With PET-OMat-S (machine-learned potential), we obtain for Ga<sub>4</sub>TeSe<sub>5</sub> (P1, #1) a formation energy from the elements of -0.53 eV atom⁻¹.

Calculations on CdSr<sub>2</sub>PSb (Cmc2<sub>1</sub>, #36) with PET-OMat-S (machine-learned potential) (remark: without LO-TO splitting) yield a highest-frequency Γ mode without LO–TO splitting of 222 1/cm.

With rVV10, we obtain for Sn<sub>3</sub>TiS<sub>5</sub>Se<sub>3</sub> (P3m1, #156) a lattice constant a of 3.736 Å, a unit-cell parameter c of 23.85 Å, a density of 4.615 g/cc and a mean nearest-neighbor separation of 2.628 Å.

Calculations on W<sub>2</sub>NiCoAs<sub>4</sub> (P-3m1, #164) (on the lattice of CoNiW2P4) with DFT-HSE06 yield a lowest optical phonon frequency at Γ (imaginary shown as negative) of 110.4 1/cm.

With MACE-MPA-0 (machine-learned potential), we obtain for ZnPb<sub>4</sub>Se<sub>2</sub>Te<sub>3</sub> (R3m, #160) (remark: without LO-TO splitting) a highest-frequency Γ mode without LO–TO splitting of 151 1/cm.

With r2SCAN+rVV10, we obtain for AuRhIr<sub>2</sub>Ba<sub>2</sub>B<sub>4</sub> (C222, #21) a N(E) within ~0.2 eV of E<sub>F</sub> of 0.333 states/eV per atom.

With DFT-PBEsol, we obtain for CuIrTi (Cmcm, #63) a computed band gap of 0.00 eV.

Calculations on Sn<sub>2</sub>CuAuPd<sub>4</sub> (Amm2, #38) with DFT-PBEsol yield a formation energy from the elements of -0.38 eV atom⁻¹.